Computed values

When an O atom (bonded to 2 In and 2 Ga at 1.97 to 2.22 Å) in amorphous In-Ga oxide (In:Ga = 2:1) (defect-free, quenched sample 7) is calculated with LAK on r2SCAN geometries (remark: such values missed their lab check; a learned potential made the glass), the quadrupole coupling C_Q of ¹⁷O is 1.82 MHz.
When an O atom (bonded to 3 Ga at 1.88 to 1.95 Å) in amorphous indium gallium oxide with an atomic In:Ga ratio of 1:5 (defect-free, melt-quenched sample 4) is calculated with LAK on r2SCAN geometries (remark: such values missed their lab check; a learned potential made the glass), the quadrupole coupling C_Q of ¹⁷O is 2.86 MHz.
We ran r2SCAN on an O atom (bonded to 1 In and 2 Ga; 2.86 Å from the defect) at interstitial H (charge -1; as a hydroxyl; nearest metals Ga at 2.2 Å, Zn at 2.4 Å, Zn at 2.5 Å, Ga at 2.5 Å and Zn at 2.6 Å) in amorphous In-Ga-Zn oxide (In:Ga:Zn = 1:2:1) (remark: such values missed their lab check; a learned potential made the glass; metals trap two of the electrons, and in HSE06 such forms are almost never as stable as charge +1; includes a lasting rearrangement of the glass) and found that its quadrupole coupling C_Q of ¹⁷O is 5.67 MHz and its field-gradient asymmetry η is 0.32.
We ran LAK on r2SCAN geometries on an O atom (bonded to 2 In and 2 Ga at 1.86 to 2.47 Å) in amorphous In-Ga oxide (In:Ga = 1:2) (defect-free, quenched sample 5) (remark: such values missed their lab check; a learned potential made the glass) and found that its quadrupole coupling C_Q of ¹⁷O is 3.30 MHz.